Computed values

Formula & Symmetry & Functional & Result \\
\hline
Ba1 F2 Mn1 O4 P1 & #14 & r²SCAN+U & m*$_{DOS}$ (electrons) 15 m₀; effective conduction band density of states (300 K) 1.5e+21 cm⁻³; separation between the lowest conduction band and the next one of the same spin 0.00 eV; effective mass of holes 6.0 m₀; m$_h$* (DOS) 9.9 m₀; effective valence band density of states (300 K) 7.9e+20 cm⁻³ \\
cesium platinum sulfide (Cs$_4$PtS) & #123 & r2SCAN & m*$_{DOS}$ (electrons) 0.42 m₀; effective conduction band density of states (300 K) 6.9e+18 cm⁻³; energy separation to the next conduction band 1.49 eV; effective mass of holes 9.7 m₀; m$_h$* (DOS) 14 m₀; effective valence band density of states (300 K) 1.3e+21 cm⁻³ \\
rubidium gold neptunium selenide (RbAuNpSe$_3$) & #63 & r²SCAN+rVV10 & m*$_{DOS}$ (electrons) 6.8 m₀; effective conduction band density of states (300 K) 4.4e+20 cm⁻³; separation between the lowest conduction band and the next one of the same spin 0.00 eV; effective mass of holes 1.1 m₀; m$_h$* (DOS) 2.0 m₀; effective valence band density of states (300 K) 7e+19 cm⁻³ \\
LiTlHfF6 & P-31c & r2SCAN & m*$_{DOS}$ (electrons) 2.1 m₀; effective conduction band density of states (300 K) 7.6e+19 cm⁻³; energy separation to the next conduction band 0.15 eV; effective mass of holes 1.7 m₀; m$_h$* (DOS) 2.1 m₀; effective valence band density of states (300 K) 7.4e+19 cm⁻³ \\
monoclinic TlReO$_4$ & - & r2SCAN & m*$_{DOS}$ (electrons) 6.2 m₀; effective conduction band density of states (300 K) 3.9e+20 cm⁻³; energy separation to the next conduction band 0.00 eV; effective mass of holes 3.1 m₀; m$_h$* (DOS) 6.9 m₀; effective valence band density of states (300 K) 4.5e+20 cm⁻³ \\
lithium lead hafnium sulfide (Li$_2$Pb$_3$HfS$_6$) & #12 & r2SCAN & m*$_{DOS}$ (electrons) 2.3 m₀; effective conduction band density of states (300 K) 8.7e+19 cm⁻³; energy separation to the next conduction band 0.04 eV; effective mass of holes 0.32 m₀; m$_h$* (DOS) 0.32 m₀; effective valence band density of states (300 K) 4.5e+18 cm⁻³ \\
Mg1 O6 Ru1 Te1 & #102 & r2SCAN & m*$_{DOS}$ (electrons) 14 m₀; effective conduction band density of states (300 K) 1.3e+21 cm⁻³; separation between the lowest conduction band and the next one of the same spin 0.00 eV; effective mass of holes 3.9 m₀; m$_h$* (DOS) 9.3 m₀; effective valence band density of states (300 K) 7.1e+20 cm⁻³ \\
C$_{12}$H$_8$MnN$_2$O$_4$ & #15 & r²SCAN+rVV10 & m*$_{DOS}$ (electrons) 1.7 m₀; effective conduction band density of states (300 K) 5.5e+19 cm⁻³; separation between the lowest conduction band and the next one of the same spin 0.36 eV; effective mass of holes 33 m₀; m$_h$* (DOS) 17 m₀; effective valence band density of states (300 K) 1.8e+21 cm⁻³ \\
Pb4Eu3BiO14 & R-3m & r2SCAN & m*$_{DOS}$ (electrons) 3.2 m₀; effective conduction band density of states (300 K) 1.4e+20 cm⁻³; separation between the lowest conduction band and the next one of the same spin 0.06 eV; separation between the spin-up and spin-down conduction band minima 1.28 eV; effective mass of holes 1.9 m₀; m$_h$* (DOS) 1.4 m₀ \\
yttrium molybdenum nitride (YMoN$_3$) & #11 & r2SCAN & m*$_{DOS}$ (electrons) 0.71 m₀; effective conduction band density of states (300 K) 1.5e+19 cm⁻³; energy separation to the next conduction band 0.73 eV; effective mass of holes 1.3 m₀; m$_h$* (DOS) 3.3 m₀; effective valence band density of states (300 K) 1.5e+20 cm⁻³ \\
C$_8$H$_{14}$CaN$_4$O$_8$S$_2$ & #2 & r²SCAN+rVV10 & m*$_{DOS}$ (electrons) 5.2 m₀; effective conduction band density of states (300 K) 3e+20 cm⁻³; energy separation to the next conduction band 0.00 eV; effective mass of holes 12 m₀; m$_h$* (DOS) 9.5 m₀; effective valence band density of states (300 K) 7.3e+20 cm⁻³ \\
C$_9$H$_{18}$ClN & #4 & r²SCAN+rVV10 & m*$_{DOS}$ (electrons) 1.4 m₀; effective conduction band density of states (300 K) 4.4e+19 cm⁻³; energy separation to the next conduction band 0.46 eV; effective mass of holes 39 m₀; m$_h$* (DOS) 19 m₀; effective valence band density of states (300 K) 2.1e+21 cm⁻³ \\
Li2 O6 Te1 V1 & #34 & r2SCAN & m*$_{DOS}$ (electrons) 2.1 m₀; effective conduction band density of states (300 K) 7.6e+19 cm⁻³; separation between the lowest conduction band and the next one of the same spin 0.24 eV; effective mass of holes 31 m₀; m$_h$* (DOS) 18 m₀; effective valence band density of states (300 K) 1.9e+21 cm⁻³ \\
sperrylite (PtAs$_2$) & - & r2SCAN & m*$_{DOS}$ (electrons) 0.44 m₀; effective conduction band density of states (300 K) 7.4e+18 cm⁻³; energy separation to the next conduction band 0.00 eV; effective mass of holes 0.21 m₀; m$_h$* (DOS) 1.2 m₀; effective valence band density of states (300 K) 3.5e+19 cm⁻³ \\
Cl6 H8 N2 Pd1 & #225 & r²SCAN+rVV10 & m*$_{DOS}$ (electrons) 1.3 m₀; effective conduction band density of states (300 K) 3.7e+19 cm⁻³; energy separation to the next conduction band 0.88 eV; effective mass of holes 1.8 m₀; m$_h$* (DOS) 7.6 m₀; effective valence band density of states (300 K) 5.3e+20 cm⁻³ \\
sodium cerium nickel fluoride (Na$_2$CeNiF$_8$) & #2 & r²SCAN+U & m*$_{DOS}$ (electrons) 20 m₀; effective conduction band density of states (300 K) 2.2e+21 cm⁻³; separation between the lowest conduction band and the next one of the same spin 0.03 eV; effective mass of holes 8.0 m₀; m$_h$* (DOS) 7.4 m₀; effective valence band density of states (300 K) 5.1e+20 cm⁻³ \\